PET-OMat-S (machine-learned potential) predicts that a nickel-for-palladium substitution (site 1 of 3) in PtPd5Ag4 (No. 123) (1 out of 20) has a substitution energy of 0.69 eV.
HSE06 gives Eu substituting for Ca in SrCa2Mg9 (R-3m) (1 in 8) a substitution energy of 0.00 eV.
HSE06 predicts that an antimony-for-vanadium substitution in D022 VPt3 (No. 139) (1 out of 8) (remark: doubtful: it includes the strain energy of another functional's geometry) has a substitution energy of 1.57 eV.
r2SCAN predicts that Zn substituting for Ga in GaAl3PAs3 (Pmm2) (1 in 4) (remark: doubtful) has a substitution energy of 1.01 eV.
PBEsol predicts that a nickel-for-gold substitution in LaAu2ZnGa (No. 119) (1 out of 10) has a substitution energy of 0.42 eV.
r2SCAN+D3(BJ)+SOC predicts that a sulfur-for-selenium substitution (site 1 of 2) in Sc5SbSe4 (No. 12) (1 out of 12) (remark: doubtful: it includes the strain energy of another functional's geometry) has a substitution energy of -0.63 eV.
OFR2 gives a sodium-for-silicon substitution in 1T-silicon ditelluride (1 out of 9) (remark: doubtful: it includes the strain energy of another functional's geometry) a substitution energy of 0.03 eV.
PBEsol gives Zr substituting for Ti in TiRh7 (Fm-3m) (1 in 4) a substitution energy of -0.09 eV.
PET-OMAD-S (machine-learned potential) predicts that La substituting for Ta in 2H-TaS2 (P63/mmc) (1 in 8) (remark: doubtful: it includes the strain energy of another functional's geometry) has a substitution energy of 1.54 eV.
PET-OMat-S (machine-learned potential) gives a palladium-for-ruthenium substitution (site 1 of 3) in Sc6Ru5Fe (No. 12) (1 out of 10) a substitution energy of -1.20 eV.
r2SCAN predicts that an arsenic-for-tellurium substitution in CaLaCuSe2Te (No. 63) (1 out of 6) has a substitution energy of 1.37 eV.
MACE-MPA-0 (machine-learned potential) predicts that substitutional iron (6-fold site) in α-boron (1 out of 48) has a substitution energy of 2.08 eV.
r2SCAN+rVV10 gives a bismuth-for-tellurium substitution (6-fold site) in BaCaMnTe3 (No. 63) (1 out of 18) (remark: not the ground state; doubtful: it includes the strain energy of another functional's geometry) a substitution energy of 2.26 eV.
r2SCAN predicts that Ga substituting for Cd (site 1 of 2) in MgCdTe2 (P1) (1 in 8) has a substitution energy of 1.29 eV.
r2SCAN+D3(BJ)-ATM+SOC gives P substituting for Se (site 7 of 8) in HfZr2TiSe8 (P3m1) (1 in 32) (remark: doubtful: it includes the strain energy of another functional's geometry) a substitution energy of 2.11 eV.
HSE06 gives a tantalum-for-zirconium substitution in ZrNbCo4 (No. 216) (1 out of 4) (remark: doubtful: it includes the strain energy of another functional's geometry) a substitution energy of -0.14 eV.
r2SCAN predicts that Ga substituting for Ge (next to 3 Ir and 6 Mg) in MgIrGe (P-62m) (1 in 9) has a substitution energy of 0.10 eV.
r2SCAN+rVV10+SOC gives an antimony-for-selenium substitution in CuAlSeTe (No. 24) (1 out of 8) a substitution energy of 1.93 eV.
PBEsol gives a tellurium-for-bromine substitution in Cs2NiBrCl5 (No. 107) (1 out of 4) (remark: doubtful) a substitution energy of -1.27 eV.
LDA gives an arsenic-for-sulfur substitution (site 1 of 2) in Ag2Ga2S3Te (No. 5) (1 out of 12) (remark: doubtful: it includes the strain energy of another functional's geometry) a substitution energy of 1.70 eV.
r2SCAN+rVV10 gives Bi substituting for Te in SrTeO3 (P21/c) (1 in 8) (remark: doubtful: it includes the strain energy of another functional's geometry) a substitution energy of 1.90 eV.
AM05 predicts that Bi substituting for Te (site 1 of 2) in CsRbAg2ZrTe4 (P2) (1 in 16) (remark: doubtful: it includes the strain energy of another functional's geometry) has a substitution energy of 1.95 eV.
PET-OMat-S (machine-learned potential) predicts that a calcium-for-strontium substitution (12-fold site) in Ba11Sr3 (No. 12) (1 out of 6) has a substitution energy of 0.10 eV.
PET-OMat-S (machine-learned potential) gives a scandium-for-zinc substitution in hexagonal zinc telluride (No. 186) (1 out of 18) a substitution energy of -0.61 eV.
HSE06 gives an yttrium-for-indium substitution in D019 Ti3In (1 out of 6) (remark: doubtful: it includes the strain energy of another functional's geometry) a substitution energy of 2.28 eV.
optB88-vdW gives a strontium-for-yttrium substitution in yttrium pentaphosphide (No. 11) (1 out of 6) (remark: doubtful: it includes the strain energy of another functional's geometry) a substitution energy of 1.19 eV.
MS0 predicts that Ge substituting for Si in RbAu3Si (R3) (1 in 7) (remark: doubtful: it includes the strain energy of another functional's geometry) has a substitution energy of -0.18 eV.
vdW-DF-C09 gives a zirconium-for-lanthanum substitution in LaIrAl3 (No. 107) (1 out of 5) (remark: doubtful: it includes the strain energy of another functional's geometry) a substitution energy of 1.09 eV.
r2SCAN gives Si substituting for As (site 4 of 4) in Ga7AlP4As4 (P3m1) (1 in 12) a substitution energy of 1.64 eV.
PET-OMAD-S (machine-learned potential) predicts that an indium-for-silicon substitution (8-fold site) in Sc2Pt4AlSi3 (No. 115) (1 out of 12) has a substitution energy of 0.88 eV.
PBEsol gives Al substituting for Zn in SrNiCuZn (R3m) (1 in 8) a substitution energy of -0.52 eV.
LDA predicts that a chlorine-for-sulfur substitution (2-fold site) in SbAsS3 (No. 62) (1 out of 24) (remark: doubtful: it includes the strain energy of another functional's geometry) has a substitution energy of 0.59 eV.